{"compound": "polar o-ZrO2 with 12.5% of the cations replaced by Al, placed by filling adjacent cation planes normal to its b axis in turn, and 3.12% of the O sites vacant for compensation", "system": "stress-free, Zr28Al4O62 cell, uniform polarization reversal through the tetragonal structure", "method": "r2SCAN+rVV10", "remark": "not checked against measurements; the polar phase is strongly distorted; the tetragonal structure is distorted; the reversed state isn't stable", "activation energy to reach the tetragonal phase [meV per formula unit]": 1.9}